DFT results

Task: estimate the r2SCAN+rVV10 result for SiMe3Cl adsorbed on amorphous Si2N2O with 1.7 NH2, 3.4 OH and 3.4 NH per nm² (coverage 0.85 per nm², intact) (remark: one small patch, and a learned potential made the glass; the surface is metastable, as it has a lower form).
Answer: shortest hydrogen bond (O-H···Cl, from the surface's H to the acceptor) 2.47 Å and largest change in Si-Cl bond length on adsorption 0.031 Å

Task: estimate the r2SCAN+rVV10 result for the 180° domain wall on (010) in polar orthorhombic (Pca21) ZrO2 (with the tetragonal pattern reversed and the polar layers in register, which is locally Pbca, strained across the polar axis by -3% along a and 0% along b) (remark: not checked against measurements).
Answer: wall energy -42 mJ/m², barrier for the whole wall to move one step (with oxygen staying in its cation tetrahedron) 324.1 mJ/m², field that removes the barrier for the whole wall to move at 0 K (with oxygen staying in its cation tetrahedron) 19 MV/cm, change in polarization across the wall (with oxygen staying in its cation tetrahedron) 115.8 μC/cm² and expansion across the wall -3 pm